With DFT-HSE06, we obtain for HgIn4As4S [R3m] a conduction-band effective mass of 0.03 m0.
Calculations on Ti3InN [Pm-3m] (+4.5% uniaxial strain along [001]) with DFT-PBEsol yield a uniaxial stress (tension positive) of 3.391 GPa.
Calculations on Cs2Pb2BrCl5 [Cm] with DFT-PBEsol yield a minimum optical phonon frequency ω<sub>min</sub> at the Γ point (imaginary modes negative) of 25.77 1/cm, an ε<sub>∞</sub> (isotropic average) of 3.707 and a n<sub>∞</sub> (orientational average) of 1.925.
Calculations on GaInN<sub>4</sub>Sc<sub>2</sub> [C2/m] with DFT-PBEsol yield a ΔE<sub>f</sub> of -1.01 eV/atom.
Calculations on AlCoTi [I4mm] with MS1 yield a volume of 13.5 Å3/atom.
With DFT-PBEsol, we obtain for Ba<sub>5</sub>In [P4/mmm] (+2.4% (100) biaxial strain) a volume of 53.1 Å3/atom.
Calculations on Mo<sub>3</sub>Ta<sub>2</sub>W [Cmmm] with r²SCAN+SOC yield a volume of 16.3 Å3/atom.
With DFT-r2SCAN, we obtain for Au<sub>2</sub>PdZn [I-4m2] a ρ of 14.80 g/cm³, a mean nearest-neighbour distance of 2.811 Å, a unit cell dimension a of 4.019 Å, a c lattice constant of 7.860 Å and an average nearest-neighbor distance at the 12-coordinate Pd site of 2.821 Å.